Calculated properties

Al1 Sc1 (space group Pm3̄m), point defect Li_Al, element-rich limits at μ_i = μ_i(pure element) or where a vacancy formation energy reaches zero, other compounds neglected / PBEsol on r²SCAN geometries (remark: not checked against measurements) / Li impurity formation energy in the Sc-rich limit, referenced to bulk Li -0.37 eV / Li impurity formation energy in the Al-rich limit, referenced to bulk Li 0.57 eV
nickel monosilicide (space group Pnma), point defect Nb_Si, element-rich limits at μ_i = μ_i(pure element) or where a vacancy formation energy reaches zero, other compounds neglected / PBEsol on r²SCAN geometries (remark: not checked against measurements) / Nb impurity formation energy in the Ni-rich limit, referenced to bulk Nb 0.84 eV / Nb impurity formation energy in the Si-rich limit, referenced to bulk Nb 2.02 eV
N3 Nb4 (space group I4/mmm), point defect Bi_Nb, most stable of the symmetry-inequivalent sites, chemical-potential limits from the pure elements or the onset of spontaneous vacancies, other compounds neglected / r²SCAN (remark: not checked against measurements) / Bi impurity formation energy in the Nb-rich limit, referenced to bulk Bi 5.89 eV / Bi impurity formation energy in the N-rich limit, referenced to bulk Bi 4.26 eV
ZrSiO₄ in non-crystalline form, one Ne atom, lowest-energy solute site in one amorphous cell, centred 2.52 Å from the nearest atom of the solute-free host, minimum solute–host separation r(Ne–O) = 2.59 Å / rev-vdW-DF2 on r²SCAN+rVV10 geometries (remark: not checked against measurements; a learned potential made the glass) / solution energy (relative to the free gas, negative if bound) 0.11 eV
interstitial Mn atom in amorphous hydrogenated silicon nitride, a-SiN:H, containing 20 at.% H, for q = 0, averaged over cells with only the lowest-energy site of each counted / HSE06 on r²SCAN geometries (remark: not checked against measurements; the glass is a bond-switching model; the guest binds to a flaw of the glass in some cells) / dissolution energy with respect to a free Mn atom -2.23 eV
zirconium mononitride (space group Fm3̄m), point defect Os_N, element-rich limits at μ_i = μ_i(pure element) or where a vacancy formation energy reaches zero, other compounds neglected / r²SCAN (remark: not checked against measurements) / Os impurity formation energy in the Zr-rich limit, referenced to bulk Os 4.52 eV / Os impurity formation energy in the N-rich limit, referenced to bulk Os 6.74 eV
rhodium aluminide (space group Pm3̄m), point defect Re_Al, element-rich limits at μ_i = μ_i(pure element) or where a vacancy formation energy reaches zero, other compounds neglected / optB86b-vdW on r²SCAN geometries (remark: not checked against measurements) / Re impurity formation energy in the Rh-rich limit, referenced to bulk Re 2.26 eV / Re impurity formation energy in the Al-rich limit, referenced to bulk Re 4.00 eV
dinickel silicide (space group Pnma), V_Ni–P complex, vacancy-trapped P, energetically preferred among inequivalent Ni sites, 8 Ni nearest neighbours, plus one Si atom transferred from its own site to an Ni site, vacancy creation counted, P source PH₃ with H₂ evolved, extracted Ni to the pure element / RPBE on rescaled r²SCAN geometries (remark: not checked against measurements) / solution energy E_sol excluding zero-point energy 2.21 eV / zero-point-corrected dissolution energy (zero-point term from r²SCAN) 2.04 eV
zirconium disilicide (space group Cmcm), point defect Cd_Zr / RPBE on r²SCAN geometries (remark: not checked against measurements) / solution energy of Cd relative to bulk Cd and bulk Zr 4.54 eV
molybdenum mononitride (space group Pnma), point defect Bᵢ, ground-state site, B source: B₂H₆, by-product: H₂ / r²SCAN+rVV10 on rescaled r²SCAN geometries (remark: not checked against measurements; the defect's cell may have distorted, which slightly raises its energy) / solution energy E_sol excluding zero-point energy 3.52 eV / zero-point-corrected dissolution energy (zero-point term from r²SCAN) 3.22 eV
diniobium nitride (space group P3̄1m), substitutional vanadium impurity at the niobium site / r²SCAN (remark: not checked against measurements) / solution energy of V relative to bulk V and bulk Nb 0.33 eV
Ti2N (space group P42/mnm), interstitial In / PBEsol on r²SCAN geometries (remark: not checked against measurements; a lower, disordered structure isn't counted) / heat of solution of In from bulk indium 6.49 eV